Simulation summary

Compound  Space group  Case  Functional  Remark  Result  measured
Sn3Ge3N8  Pm  -1.5% biaxial strain in the (001) plane  GGA-PBEsol  -  distance from Sn to its farthest first-shell neighbor 2.110 Å; strain perpendicular to the (001) plane 1.110 %  -
WVSn2S8  C2/m  -0.75% uniaxial strain along [010]  LDA  -  average DOS within approximately ±0.4 eV of the Fermi level 0.474 states/eV per atom  -
fluorite-type CoSi2  Fm-3m  at 6 GPa  r²SCAN  -  unit-cell parameter a 5.264 Å; calculated density 5.243 g/cm3; average nearest-neighbor distance 2.279 Å; distance from cobalt to the closest atom in its first coordination shell 2.279 Å; distance from Co to its farthest first-shell neighbor 2.279 Å; (V − V_0)/V_0 -2.793 %  CoSi2 (Fm-3m) at ambient pressure: a = 5.365 Å (300 K); CoSi2 (cubic, Fm-3m) at ambient pressure: density 4.94 g/cm³ (theoretical density)
ZrSnSe₄  -  2D slab, +2.4% uniaxial strain in its plane, at right angles to a shortest lattice vector  LDA  -  average DOS within approximately ±0.2 eV of the Fermi level 0.186 states/eV per atom; energy relative to the unstrained structure 3.469 meV per atom; 2D uniaxial stress σ (positive in tension) 1.235 N/m  -
hexagonal TaRuN₂  P-6  at 1.5 GPa  GGA-PBE  -  average DOS within approximately ±0.4 eV of the Fermi level 0.650 states/eV per atom  -
trigonal VSiC₂  P3m1  -  LDA  -  average DOS within approximately ±0.2 eV of the Fermi level 0.435 states/eV per atom  -
B2 YZn  -  -  WC  -  average DOS within approximately ±0.2 eV of the Fermi level 1.147 states/eV per atom; average Fermi velocity 2.983 10⁵ m/s; direction-averaged Drude plasma frequency 4.143 eV; orientation-averaged ρλ product 10.74 10⁻¹⁶ Ω m²  -
NaBr  Fm-3m  on the lattice of AgBr  r²SCAN  -  B_0 33 GPa  unstrained NaBr (Fm-3m): bulk modulus 19.6 GPa (298 K, compressibility)
cubic RuPd  Pm-3m  -  SevenNet-0 (machine-learned potential)  -  formation energy from the elements 0.47 eV atom⁻¹  -
rhombohedral ScInN₂  R-3m  -  MACE-MPA-0 (machine-learned potential)  -  C44 83.41 GPa  -
hexagonal Ti₂NCl  P-6m2  -  GGA-PBE  -  atomic volume 12.5 Å³ per atom  -
hexagonal InGaSe₃  P6₃/mmc  -  GGA-PBEsol  -  formation energy from the elements -0.37 eV atom⁻¹  -
alpha′-Ag₃In  -  +1.5% biaxial strain in the (110) plane  GGA-PBEsol  without LO-TO splitting  ω_max(Γ) 154 cm⁻¹  -
rhombohedral ZrNbC₂  R-3m  -  r²SCAN  -  atomic volume 12.1 Å³ per atom  -
rhombohedral InGaO₃  R3c  -  GGA-PBE  -  calculated direct band gap 1.518 eV  InGaO3 (β-Ga2O3 type, C2/m): band gap 3.3 eV (approximate)
tetragonal Sr₂HfSnO₆  P4/mmm  -  vdW-DF-C09  -  atomic volume 13.7 Å³ per atom  -